Calculations on the reaction O-H* + HfCp2Me2 → O-Hf(C5H5)2Me* + CH4 (HfCp2Me2 = bis(cyclopentadienyl)dimethylhafnium) at a full inhibitor layer of aniline (bound by aniline + OH* → C6H6N* + H2O; 4.2 per nm²), less one molecule per cell, on a-HfO₂ slab with 6.7 surface OH per nm² (in-plane cell area 1.19 nm²) with HSE06-D3(BJ)//r²SCAN+rVV10 (remark: not checked against measurements; one patch of a glass that a learned potential made) yield a TS energy relative to separated reactants of 1.33 eV, an activation energy from the adsorbed state of 2.19 eV and an ETS(inhibited) − ETS(uninhibited), each at its best site of 1.81 eV.
Calculations on the reaction CCTBA → C12H9Co2O6* + H* (by C-H scission; CCTBA = dicobalt hexacarbonyl tert-butylacetylene) on clean Ru(0001) surface (in-plane cell area 1.01 nm²) with optB88-vdW//r²SCAN+rVV10 (remark: r2SCAN+rVV10 missed its lab check on barriers) yield a TS energy relative to separated reactants of -5.57 eV.
With ωB97M-V//r²SCAN+rVV10, we obtain for the reaction [C2H3O2]* + Ru(tmm)(CO)3 → [C2H3O2]Ru(tmm)(CO)2* + CO (Ru(tmm)(CO)3 = tricarbonyl(trimethylenemethane)ruthenium) at a full inhibitor layer of acetic acid (bound by AcOH + OH* → C2H3O2* + H2O; 5.4 per nm²), less one molecule per cell, on a-Al₂O₃ slab with 7.2 surface OH per nm² (in-plane cell area 1.11 nm²) (remark: not checked against measurements; an unconfirmed saddle; one patch of a glass that a learned potential made; the reference layer relaxed to a lower form; the slab has a lower form) a TS energy relative to separated reactants of 1.25 eV and an activation energy from the adsorbed state of 1.89 eV.
With optB88-vdW//r²SCAN+rVV10, we obtain for the reaction [C5H14NSi]* + Ru(EtCp)2 → EtCp* + [C5H14NSi]Ru(EtCp)* (Ru(EtCp)2 = bis(ethylcyclopentadienyl)ruthenium) at a full inhibitor layer of (dimethylamino)trimethylsilane (bound by SiMe3(NMe2) → SiC5H14N* + ½ H2; 2.0 per nm²) on bare Co(0001) (1.47 nm² cell) (remark: not checked against measurements; a structure isn't fully relaxed; from a constrained structure, not a true saddle) a TS energy relative to separated reactants of 1.79 eV and an activation energy from the adsorbed state of 2.89 eV.
With ωB97M-V//r²SCAN+rVV10, we obtain for the reaction O-H* + Ru(cymene)(chd) → O-Ru(chd)(cymene·H)* (Ru(cymene)(chd) = (1,3-cyclohexadiene)(p-cymene)ruthenium) at a full inhibitor layer of (dimethylamino)trimethylsilane (bound by SiMe3(NMe2) + H* → SiC3H9* + C2H7N; 0.7 per nm²) on methylated amorphous SiO2 (a model of SiOCH), with 2.8 Si-CH3 and 1.4 OH per nm² (1.45 nm² cell) (remark: not checked against measurements; an unconfirmed saddle; one patch of a glass that a learned potential made; the slab may have a lower form) a TS energy relative to separated reactants of 1.70 eV, an activation energy from the adsorbed state of 2.64 eV and an ETS(inhibited) − ETS(uninhibited), each at its best site of 0.67 eV.
Calculations on the reaction Mo(CO)6 → Mo(CO)5* + CO* at a full inhibitor layer of butanethiol (bound by BuSH → C4H9S* + ½ H2; 5.9 per nm²) on clean Mo(110) surface (in-plane cell area 1.54 nm²) with rev-vdW-DF2//r²SCAN+rVV10 (remark: not checked against measurements; a higher saddle may lie on the way; the inhibitors move aside, over an unknown barrier; the top may be a constrained point on the way into the layer) yield a TS energy relative to separated reactants of 1.73 eV and an ETS(inhibited) − ETS(uninhibited), each at its best site of 6.36 eV.
With rev-vdW-DF2//r²SCAN+rVV10, we obtain for the reaction HfCl4 → HfCl3* + Cl* at a full inhibitor layer of methanesulfonic acid (bound by MeSO3H → CH3SO3* + ½ H2; 6.1 per nm²) on clean W(110) surface (in-plane cell area 1.48 nm²) (remark: not checked against measurements; an inhibitor lifts off the surface, over an unknown barrier; from a constrained structure, not a true saddle; includes a rearrangement of the surface; the inhibitors move aside, over an unknown barrier) a TS energy relative to separated reactants of -0.47 eV, an activation energy from the adsorbed state of 0.45 eV and an ETS(inhibited) − ETS(uninhibited), each at its best site of 2.15 eV.
Calculations on the reaction Si-N + NH3 → Si-NH2 + H-N of one molecule with one Si-N bond in amorphous hydrogenated silicon carbonitride (a-SiCN:H) containing 21 at.% hydrogen (Si₄₆N₃₂C₂₆H₂₈ model) (for a single 1.84 Å bond selected for its low transition-state energy, attacked Si coordinated by 1 N and 3 C, leaving N by 3 Si at 84° and 132° to that bond) with rev-vdW-DF2 on r²SCAN+rVV10 geometries (remark: barely checked against measurements; the glass is a bond-switching model; this glass's gap and easiest reactions may be those of defects; probably about 0.2 eV too low, to judge by coupled cluster on molecules) yield a reaction barrier measured from the free molecule and the empty glass of 0.06 eV and an activation energy Ea from the lowest-energy pre-reaction state at the bond of 0.27 eV.
With rev-vdW-DF2//r²SCAN+rVV10, we obtain for the reaction Mo(PhEt)2 → Mo(PhEt)* + PhEt* (Mo(PhEt)2 = bis(ethylbenzene)molybdenum) at a full inhibitor layer of aniline (bound by aniline → C6H6N* + ½ H2; 4.5 per nm²) on TiN(100) (clean surface) (in-plane cell area 1.78 nm²) (remark: not checked against measurements; a structure isn't fully relaxed; a surface atom is drawn up, over an unknown barrier; from a constrained structure, not a true saddle; its electronic state is in doubt) a TS energy relative to separated reactants of 4.99 eV and an ETS(inhibited) − ETS(uninhibited), each at its best site of 4.78 eV.
With HSE06-D3(BJ)//r²SCAN+rVV10, we obtain for the reaction [C5HF6O2]* + Hf(NMe2)4 → NMe2* + [C5HF6O2]Hf(NMe2)3 (Hf(NMe2)4 = tetrakis(dimethylamido)hafnium) at a full inhibitor layer of hexafluoroacetylacetone (enol) (bound by Hhfac + NH2* → C5HO2F6* + NH3; 1.7 per nm²), less one molecule per cell, on a-Si₃N₄ with an areal density of 4.3 per nm² for NH₂ and 4.3 per nm² for NH (in-plane cell area 1.16 nm²) (remark: not checked against measurements; from a constrained structure, not a true saddle; its edge-sharing tetrahedra may be unusually reactive; one patch of a glass that a learned potential made; the slab has a lower form) a TS energy relative to separated reactants of 1.84 eV and an activation energy from the adsorbed state of 2.90 eV.
With r²SCAN+rVV10, we obtain for the reaction [C5H7O2]* + Ru(dmbd)(CO)3 → [C5H7O2]Ru(dmbd)(CO)2* + CO (Ru(dmbd)(CO)3 = tricarbonyl(2,3-dimethylbutadiene)ruthenium) at a full inhibitor layer of acetylacetone (enol) (bound by Hacac → C5H7O2* + ½ H2; 2.7 per nm²) on clean Cu(111) surface (in-plane cell area 1.48 nm²) (remark: not checked against measurements) a TS energy relative to separated reactants of 1.46 eV, an activation energy from the adsorbed state of 2.07 eV, an energy of the adsorbed products relative to the separated reactants of 1.29 eV and a reaction energy between isolated reactants and isolated products of 1.48 eV.
Calculations on the reaction O-H* + Ru(EtCp)2 → O-Ru(EtCp)* + EtCpH (Ru(EtCp)2 = bis(ethylcyclopentadienyl)ruthenium) at a full inhibitor layer of aniline (bound by aniline + OH* → C6H6N* + H2O; 2.7 per nm²), less one molecule per cell, on amorphous TiO2 with 4.1 OH per nm² (1.46 nm² cell) with rev-vdW-DF2//r²SCAN+rVV10 (remark: not checked against measurements; an unconfirmed saddle; one patch of a glass that a learned potential made) yield a TS energy relative to separated reactants of 0.94 eV, an activation energy from the adsorbed state of 1.94 eV and an ETS(inhibited) − ETS(uninhibited), each at its best site of 0.48 eV.